DFT (r2SCAN) run on Sr₃IrAg in C2/m, #12, Ir-193 Moessbauer spectrometry finished: QS(Ir) = 0.74 mm/s, Vzz at the Ir nucleus = 4.48 ×10²¹ V/m², quadrupole asymmetry parameter for iridium = 0.66
DFT (r2SCAN) run on Ti₁₂AuGa₃ in Pmmm, #47, Au-197 Moessbauer spectrometry finished: QS(Au) = -0.17 mm/s, Vzz at the Au nucleus = -1.61 ×10²¹ V/m², quadrupole asymmetry parameter for gold = 0.29
DFT (r2SCAN) run on SrIrTeO6 in P312, 193Ir Mössbauer spectrum finished: QS(Ir) = -4.82 mm/s, Vzz at the Ir nucleus = -30.8 ×10²¹ V/m², quadrupole asymmetry parameter for iridium = 0.31
r2SCAN+rVV10 run on AuTe2Br in Cm, 197Au Mössbauer spectrum finished: QS(Au) = 2.89 mm/s, Vzz at the Au nucleus = 27.0 ×10²¹ V/m², quadrupole asymmetry parameter for gold = 0.24